SCAN predicts that PdTeSe4 (space group P2/m) (remark: doubtful: it includes the strain energy of another functional's geometry) has an energy of mixing from PdTe5 and PdSe5 in the P2/m structure of -27.24 meV/atom.